First-principles data

r2SCAN predicts that Sc6Au5Sn (No. 71) has a L* of 68, a CIELAB red-green coordinate a* of 5, a CIELAB yellow-blue coordinate b* of 1 and a CIELAB chroma C* of 5.

r2SCAN predicts that trigonal HoH3 has a L* of 58, a CIELAB red-green coordinate a* of 1, a CIELAB yellow-blue coordinate b* of -5 and a CIELAB chroma C* of 5.

r2SCAN gives Pd2Ag2Al (No. 139) a L* of 86, a CIELAB red-green coordinate a* of -4, a CIELAB yellow-blue coordinate b* of 14 and a CIELAB chroma C* of 14.

r2SCAN predicts that YZr2Zn (No. 71) has a L* of 79, a CIELAB red-green coordinate a* of 1, a CIELAB yellow-blue coordinate b* of -1 and a CIELAB chroma C* of 2.

r2SCAN+rVV10 predicts that CaIrBi2 (No. 129) has a L* of 82, a CIELAB red-green coordinate a* of -8, a CIELAB yellow-blue coordinate b* of 13 and a CIELAB chroma C* of 16.

r2SCAN predicts that La3Au5Zn6 (No. 71) has a L* of 83, a CIELAB red-green coordinate a* of -2, a CIELAB yellow-blue coordinate b* of 7 and a CIELAB chroma C* of 7.

r2SCAN predicts that Mg6CuSi (No. 38) has a L* of 87, a CIELAB red-green coordinate a* of 3, a CIELAB yellow-blue coordinate b* of -5 and a CIELAB chroma C* of 6.

r2SCAN predicts that Ti2RuPd (No. 123) has a L* of 76, a CIELAB red-green coordinate a* of -2, a CIELAB yellow-blue coordinate b* of -3 and a CIELAB chroma C* of 3.

r2SCAN+rVV10 predicts that La6GeP2Se3 (No. 12) has a L* of 56, a CIELAB red-green coordinate a* of -2, a CIELAB yellow-blue coordinate b* of -9 and a CIELAB chroma C* of 9.

r2SCAN predicts that Ti3Ta2B6 (Cmmm) has a L* of 75, a CIELAB red-green coordinate a* of 0.00, a CIELAB yellow-blue coordinate b* of 0.00 and a CIELAB chroma C* of 1.

r2SCAN predicts that Sc3Au2In3 (P-62m) has a L* of 77, a CIELAB red-green coordinate a* of 1, a CIELAB yellow-blue coordinate b* of 3 and a CIELAB chroma C* of 3.

r2SCAN gives NbAgAu2 (No. 123) a L* of 84, a CIELAB red-green coordinate a* of -3, a CIELAB yellow-blue coordinate b* of 16 and a CIELAB chroma C* of 16.

r2SCAN predicts that AgBiTeO6 (No. 163) has a L* of 41, a CIELAB red-green coordinate a* of -4, a CIELAB yellow-blue coordinate b* of -7 and a CIELAB chroma C* of 8.

r2SCAN gives TiPdCuSn (No. 216) a L* of 69, a CIELAB red-green coordinate a* of 11, a CIELAB yellow-blue coordinate b* of -10 and a CIELAB chroma C* of 15.

r2SCAN predicts that ZrNb2Sn (No. 63) has a L* of 79, a CIELAB red-green coordinate a* of 0.00, a CIELAB yellow-blue coordinate b* of 2 and a CIELAB chroma C* of 2.

r2SCAN gives Lu3As2Se (No. 164) a L* of 59, a CIELAB red-green coordinate a* of 0.00, a CIELAB yellow-blue coordinate b* of -6 and a CIELAB chroma C* of 6.

r2SCAN predicts that Sc2Ni2Be (No. 15) has a L* of 78, a CIELAB red-green coordinate a* of 0.00, a CIELAB yellow-blue coordinate b* of 1 and a CIELAB chroma C* of 1.

r2SCAN predicts that La3Mg2Pt2AuIn (No. 38) has a L* of 80, a CIELAB red-green coordinate a* of 0.00, a CIELAB yellow-blue coordinate b* of 9 and a CIELAB chroma C* of 9.

r2SCAN gives Nb2CoAu (No. 123) a L* of 80, a CIELAB red-green coordinate a* of 2, a CIELAB yellow-blue coordinate b* of 1 and a CIELAB chroma C* of 2.

r2SCAN+rVV10 gives CaLaN (No. 156) a L* of 58, a CIELAB red-green coordinate a* of 9, a CIELAB yellow-blue coordinate b* of 19 and a CIELAB chroma C* of 22.

r2SCAN predicts that Sc2Pd2Ga3 (C2/m) has a L* of 77, a CIELAB red-green coordinate a* of 2, a CIELAB yellow-blue coordinate b* of 5 and a CIELAB chroma C* of 6.

r2SCAN predicts that Mg2PtSi (No. 194) has a L* of 75, a CIELAB red-green coordinate a* of -2, a CIELAB yellow-blue coordinate b* of 3 and a CIELAB chroma C* of 3.

r2SCAN+rVV10 predicts that Y4BiSb2As (No. 10) has a L* of 68, a CIELAB red-green coordinate a* of 1, a CIELAB yellow-blue coordinate b* of 1 and a CIELAB chroma C* of 2.

r2SCAN predicts that Pt4Sn (I4/m) has a L* of 82, a CIELAB red-green coordinate a* of -1, a CIELAB yellow-blue coordinate b* of 8 and a CIELAB chroma C* of 8.

r2SCAN gives La6CoRh2Au (R3) a L* of 77, a CIELAB red-green coordinate a* of 0.00, a CIELAB yellow-blue coordinate b* of 1 and a CIELAB chroma C* of 1.

r2SCAN gives YAgO (P4/nmm) a L* of 79, a CIELAB red-green coordinate a* of -1, a CIELAB yellow-blue coordinate b* of 12 and a CIELAB chroma C* of 12.

r2SCAN predicts that TaNb6Ge (R-3m) has a L* of 80, a CIELAB red-green coordinate a* of 3, a CIELAB yellow-blue coordinate b* of 7 and a CIELAB chroma C* of 8.

r2SCAN predicts that ZrTa3B4 (Pmm2) has a L* of 75, a CIELAB red-green coordinate a* of 3, a CIELAB yellow-blue coordinate b* of 5 and a CIELAB chroma C* of 5.

r2SCAN+rVV10 predicts that Y4Sb2PSe (P2/m) has a L* of 64, a CIELAB red-green coordinate a* of 2, a CIELAB yellow-blue coordinate b* of -2 and a CIELAB chroma C* of 2.

r2SCAN predicts that SrZn2InAl (I4mm) has a L* of 80, a CIELAB red-green coordinate a* of -1, a CIELAB yellow-blue coordinate b* of 3 and a CIELAB chroma C* of 4.

r2SCAN predicts that ZrPdIn (No. 189) has a L* of 80, a CIELAB red-green coordinate a* of 1, a CIELAB yellow-blue coordinate b* of 5 and a CIELAB chroma C* of 5.

r2SCAN gives Cr2CoB2 (No. 65) a L* of 78, a CIELAB red-green coordinate a* of -1, a CIELAB yellow-blue coordinate b* of 2 and a CIELAB chroma C* of 2.